First-principles data

[r²SCAN-D4//ωB97X-D3(BJ)] gas-phase dissociative ionization e⁻ + MoCl4(NCMe)2 → MoCl4(NCMe)⁺ + MeCN + 2 e⁻, NCMe: acetonitrile (remark: not checked against measurements): thermodynamic threshold energy at 0 K = 8.42 eV
[r²SCAN+rVV10] amorphous Al2O3 with 7.2 OH per nm², reaction O-[C5H15N2Si]* + MoO2Cl2 → O-MoO2Cl* + [C5H15N2Si]Cl at a full inhibitor layer of tris(dimethylamino)(methyl)silane (bound by SiMe(NMe2)3 + H* → SiC5H15N2* + C2H7N; 1.8 per nm²), less one molecule per cell,, 1.11 nm² cell (remark: not checked against measurements; one patch of a glass that a learned potential made; the slab has a lower form): reaction energy with the products still adsorbed, referenced to the separated reactants = -0.59 eV, reaction energy to the fully separated products, referenced to the separated reactants = 0.29 eV
[r2SCAN] titanium-doped o-HfO2 (Pbcn), dopant content 6.25% of cation sites, clamped to the polar phase's (001) plane at -1% biaxial strain, in its own lowest orientation, one quasi-random Hf30Ti2O64 cell (remark: not checked against measurements): energy relative to the polar orthorhombic Pca2_1 film = -3.0 meV per formula unit
[ωB97M-V//ωB97X-D3(BJ)] gas-phase dissociative ionization e⁻ + BCl(NEtMe) → B(NEtMe) + Cl⁺ + 2 e⁻ (remark: not checked against measurements): thermodynamic threshold energy at 0 K = 16.63 eV
[r2SCAN] GaN [P63mc], ordered alloy with Al substituting for 1 of 4 Ga atoms, wurtzite structure, neutral Ga3AlN4 cell of symmetry P3m1, Al fills whole (0001) planes, in tension along [0001], other stresses relaxed: elastic strain energy per atom under a tensile strain of 14% = 212.1 meV/atom, elastic strain energy per atom under a tensile strain of 14.5% = 224.1 meV/atom, elastic strain energy per atom under a tensile strain of 15% = 235.9 meV/atom, elastic strain energy per atom under a tensile strain of 15.6% = 250.9 meV/atom, elastic strain energy per atom under a tensile strain of 16.2% = 265.8 meV/atom, elastic strain energy per atom under a tensile strain of 17.5% = 293.8 meV/atom
[LAK] MnP-type NiSi [Pnma] (remark: not checked against measurements): G/A (ballistic) across (111) = 0.607 ×10¹⁵ S/m², mean ballistic G/A, averaged over all planes = 0.593 ×10¹⁵ S/m²
[optB88-vdW//r²SCAN+rVV10] bare Mo(110), MoO2Cl2 adsorbed on a full inhibitor layer of diethyl sulfide (bound by Et2S → C2H5S* + C2H5*; 2.6 per nm²), less one molecule per cell,, 1.54 nm² cell (remark: not checked against measurements; the reference layer relaxed to a lower form): ΔE_ads for the molecularly adsorbed state (negative = stable) = -4.13 eV
[harmonic transition-state theory on optB88-vdW//rev-vdW-DF2] elementary step CH3N(CH)CHCHNCH3* → CH3NCHCH* + CH3NCH* on CoSi(100) with mixed Co/Si termination (remark: the same calculation in rev-vdW-DF2 missed its lab check on barriers): log10 k_fwd (s⁻¹) at 200 °C = 0.8, log10 k_fwd (s⁻¹) at 300 °C = 2.9, log10 k_fwd (s⁻¹) at 400 °C = 4.4, common logarithm of the rate constant of the back reaction in s⁻¹ per site, at 300 °C and unit coverages = -0.7
[optB88-vdW//r²SCAN+rVV10] hydroxylated ZrO2(-111) in the monoclinic phase, with 4.5 bridging OH/nm², reaction hexyne → C6H10* (in which its C bonds to the surface's O; hexyne = 3-hexyne), 1.33 nm² cell (remark: not checked against measurements): reaction energy with the products still adsorbed, referenced to the separated reactants = -0.40 eV
[HSE06-D3(BJ)//r²SCAN+rVV10] (100) silicon with a 2×1 dimer reconstruction and every dimer atom singly F-terminated, etch step (*Si)2(*SiF)SiF + NH3(g) → (*Si)2(*SiF)Si(NH2) + HF(g) (NH3 replacing F), 1.18 nm² cell (remark: not checked against measurements): initial-state adsorption energy E_ad (negative for binding) = -0.53 eV, E_rxn (non-interacting products minus non-interacting reactants) = 0.45 eV, reaction energy before product desorption (relative to isolated reactants) = -0.02 eV, E_des of the gaseous product = 0.47 eV
[r²SCAN-D4//PBE0-D3(BJ)] gas-phase reaction V(NtBu)Et3 → V(NtBu)HEt2 + C2H4 (remark: not checked against measurements): reaction enthalpy ΔH_r at T = 298 K = 134.1 kJ mol⁻¹
[r²SCAN+rVV10] amorphous In2O3, reaction In-O + H2O → In-OH + H-O of one molecule with one In-O bond, at one 2.02 Å bond picked for a low transition state, with the attacked In bonded to 6 O, and the leaving O to 3 In at angles of 98° and 138° to the bond, at the transition state (remark: a learned potential made the glass; other bonds change too; the attacked bond doesn't fully break): In–O distance for the scissile bond (attacked to departing atom) = 2.13 Å, In–O distance (attacked atom to the molecule's O) = 2.37 Å, distance d(O–H) between the molecule's O and the H being transferred = 1.47 Å, leaving O–transferred H separation = 1.03 Å
[optB88-vdW//r²SCAN+rVV10] wurtzite CoO(0001) with 5.7 bridging OH per nm² (a model of cobalt's native oxide), reaction O-H* + MoO2Cl2 → O-MoO2Cl* + HCl, 1.40 nm² cell (remark: r2SCAN+rVV10 missed its lab check on barriers; a lower path may exist; a structure isn't fully relaxed; includes a rearrangement of the surface; other bonds change too; this method nearly closes the oxide's gap): transition-state energy relative to the adsorbed state = 1.41 eV
[r²SCAN+rVV10] Co(0001), with a full layer of H in fcc hollows, band of the in-plane vibration of H bonded to three Co (mixed with the up-and-down vibration of H bonded to three Co; the highest in wavenumber of 4 such; 6 modes per cell), 0.8 nm² cell (remark: such values missed their lab check in r2SCAN+rVV10): ω_harm (lowest mode of the band) = 1172 1/cm, highest harmonic frequency in the band = 1179 1/cm
[optB86b-vdW on r²SCAN geometries] WC [P-6m2], Ni migration by the vacancy mechanism, on C's site, paired with a vacancy of C (remark: the same calculation in r2SCAN missed its lab check): activation energy of diffusion at a fixed vacancy concentration = 2.14 eV
[r2SCAN] amorphous In-Ga-Zn oxide (In:Ga:Zn = 4:2:3), O atom (bonded to 1 In, 2 Ga and 1 Zn; 3.05 Å from the defect) at an O vacancy (charge 0; the missing O was bonded to 2 In and 2 Ga; nearest metals Ga at 1.5 Å, Ga at 1.9 Å, In at 2.4 Å, In at 2.5 Å and Zn at 3.5 Å) (remark: not checked against measurements; a learned potential made the glass; it may ionize in a larger cell; with the core hole its sign may differ): ΔE_B(O 1s, initial state) with respect to the pristine-film O average = 0.29 eV, O 1s BE shift (initial state only, same atom, defective minus pristine) = -0.14 eV
[B2GP-PLYP-D3(BJ)//ωB97X-D3(BJ)] gas-phase dissociative ionization e⁻ + GaMe(SH) → GaMe + SH⁺ + 2 e⁻ (remark: not checked against measurements): thermodynamic threshold energy at 0 K = 12.34 eV
[PBEsol on HSE06 geometries] 4H-SiC [P63mc], F_C-V_Si associate, 4H polytype, charge +1, spin 1, on the hexagonal site of Si and the quasi-cubic site of C, about Cs symmetry, nucleus: F with 2 Si at 1.88 Å, part of the defect, 3.27 Å from the atom with the most spin: Voronoi spin population of the atom = 0.007 electrons
[r2SCAN] In-Ga-O in the amorphous phase (In:Ga at. ratio 2:1), O atom (bonded to 2 In and 1 Ga; 3.44 Å from the defect) at interstitial H (charge -1; as a hydroxyl; nearest metals In at 2.4 Å, In at 2.5 Å, In at 2.6 Å, Ga at 2.8 Å and In at 3.1 Å) (remark: such values missed their lab check; a learned potential made the glass; the structure isn't a minimum in HSE06; it may ionize in a larger cell; metals trap two of the electrons, and in HSE06 such forms are almost never as stable as charge +1): ¹⁷O quadrupole coupling constant (C_Q) = 3.06 MHz, EFG asymmetry parameter η = 0.23
[r2SCAN] InGaZnO4 quenched into the amorphous state at 3 K ps⁻¹, Zn atom (bonded to 5 O; to 4 O without the defect; 3.73 Å from the defect) at interstitial H (charge -1; as a hydroxyl; nearest metals Ga at 2.4 Å, Zn at 2.5 Å, Zn at 2.6 Å, In at 2.7 Å and In at 2.8 Å) (remark: not checked against measurements; a learned potential made the glass; metals trap two of the electrons, and in HSE06 such forms are almost never as stable as charge +1; includes a lasting rearrangement of the glass; without the cell's charged background, about 0.2 eV higher per unit of positive charge; with the core hole its sign may differ): ΔE_B(Zn 1s, initial state) with respect to the pristine-film Zn average = -0.13 eV, Zn 1s BE shift (initial state only, same atom, defective minus pristine) = 0.11 eV
[DD-RSH-CAM] HfO2 [Pca21], Pd on Hf's site (remark: less sure for a partly filled d or f shell; the carriers may be the host's own; a charge may not be stable): (2+/+) double donor level above the valence band = 1.09 eV, (2+/+) double donor level below the conduction band = 6.02 eV
[RPBE//rev-vdW-DF2] the reaction MoI2* + H* → MoI* + HI* on Si-terminated tetragonal MoSi2(112) (remark: the saddle has no imaginary mode on a rigid slab): E_TS − E_IS, with the reactants adsorbed separately as the initial state = 1.83 eV
[r²SCAN+rVV10] amorphous Zr2Al2O7 network, one He atom, at one cell's lowest site, centred 2.19 Å from the nearest atom of the undisturbed glass, closest contact He to O 2.30 Å (remark: not checked against measurements; a learned potential made the glass): E_sol (vs. free gas, < 0 if bound) = 0.50 eV, solution-energy zero-point correction ΔE_ZPE = 0.07 eV
[r²SCAN + spin-orbit coupling + Boltzmann transport with a constant mean free path] ScNi4As2 [P42/mnm], r2SCAN structure (remark: the same calculation in r2SCAN missed its lab check; the mean Hall coefficient's sign depends on the scattering that is assumed; so anisotropic that a polycrystal's value can lie far from the mean): low-field Hall coefficient R_0 for H ∥ a at T = 295 K = -2.81 ×10⁻¹⁰ m³/C, ordinary weak-field Hall coefficient at 295 K with the field along the c axis (negative for electron-like carriers) = -2.26 ×10⁻¹⁰ m³/C, ordinary Hall coefficient R_0 in the weak-field limit at 295 K, averaged over directions (negative for electron-like carriers) = -2.63 ×10⁻¹⁰ m³/C
[rev-vdW-DF2] gold cluster (n = 6) on a monolayer MoS2 support, lowest form found, unreacted with the surface (remark: the same calculation in r2SCAN+rVV10 missed its lab check): energy released per atom when isolated adatoms aggregate into the cluster (positive if exothermic) = 1.37 eV, energy to remove one atom from the cluster as an isolated adatom = 2.11 eV, E/atom above the bulk metal = 1.10 eV, E_b/n relative to isolated gas-phase atoms (positive = bound) = 2.27 eV, fragmentation energy into adsorbed clusters of 4 and 2 atoms = 1.49 eV, fragmentation energy into adsorbed clusters of 3 and 3 atoms = 2.30 eV
[binary-encounter-Bethe (BEB) theory on Hartree-Fock orbitals with an ωB97M-V threshold] gaseous Si(NEtMe)(OMe)2, name: (ethylmethylamido)dimethoxosilicon (remark: not checked against measurements): electron-impact total ionization cross section (TICS) at 8 eV = 0.149 Å², electron-impact total ionization cross section (TICS) at 10 eV = 0.474 Å², electron-impact total ionization cross section (TICS) at 12 eV = 0.935 Å², electron-impact total ionization cross section (TICS) at 15 eV = 2.40 Å², electron-impact total ionization cross section (TICS) at 20 eV = 6.50 Å², electron-impact total ionization cross section (TICS) at 30 eV = 13.4 Å²
[PBEsol] (Y,Ga):ZrO2, tetragonal P42/nmc, 6.25% Y plus 6.25% Ga cation-site substitution with compensating vacancies on 3.12% of O sites, stress-free, one quasi-random Zr28Y2Ga2O62 cell (remark: not checked against measurements): average high-frequency dielectric constant ε_∞ = 5.41
[DD-PBE0 on HSE06 geometries] alpha-quartz SiO2, P_Si-H_i associate, charge -1, spin 1/2, about C1 symmetry, nucleus: P with 1 H at 1.44 Å and 4 O at 1.67 to 1.77 Å, part of the defect and with the most spin (remark: this charge is never the stable one): Voronoi spin population of the atom = 0.523 electrons
[HSE06] interstitial H near the interface of amorphous Al2O3 on amorphous SiO2, 1.5 Å into the amorphous SiO2 from interface 2, bonded to 1 O at charge +1, bonded to 1 Al at charge -1 (remark: one site in one model; its depth differs with its charge; this method missed its lab check; includes rebonding): ΔQ (+1/-1) = 13.7 amu^½ Å
[ωB97X-D3(BJ)] reactant complex of the gas-phase reaction Al(CH3CH(CH3)O)(CH3)2 + Si(OH)(NH2)3 → Al(CH3CH(CH3)O)(OSi(NH2)3)(CH3) + CH4, singlet; second reactant: a molecular model of a silanol on nitride; surface modeled: silicon nitride: d(Al–C) for the bond broken by the reaction = 1.97 Å, Mayer bond order for the aluminum–carbon bond that undergoes cleavage in the reaction = 1.07, d(H–O) for the bond broken by the reaction = 0.99 Å, Mayer bond order for the hydrogen–oxygen bond that undergoes cleavage in the reaction = 0.86, separation of the aluminum and oxygen atoms between which the reaction forms a bond = 3.44 Å, Mayer bond order of the new Al–O bond made by the reaction = 0.00
[r2SCAN] HfZrO4 [Pc], N_O, polar orthorhombic phase, Hf and Zr in alternate (001) planes, charge +1, on the O site with 2 Hf at 2.04 to 2.13 Å and 1 Zr at 2.17 Å: net atomic charge from Bader analysis for one O atom 1.5 Å from the center of the defect = -0.93 e, net atomic charge from Bader analysis for one Hf atom 2.1 Å from the center of the defect = 2.62 e, net atomic charge from Bader analysis for one Hf atom 2.2 Å from the center of the defect = 2.59 e, net atomic charge from Bader analysis for one Zr atom 2.3 Å from the center of the defect = 2.65 e, O Bader charge (mean of 3 atoms, 2.7 Å from defect centre) = -1.32 e, net atomic charge from Bader analysis for one O atom 2.8 Å from the center of the defect = -1.32 e
[B2GP-PLYP-D3(BJ)//ωB97X-D3(BJ)] the gas-phase dissociative ionization e⁻ + Rh(SiH3)(CO)2 → Rh(CO)2⁺ + SiH3 + 2 e⁻ (remark: not checked against measurements; a ground state's spin is unsure): thermodynamic threshold energy at 0 K = 11.02 eV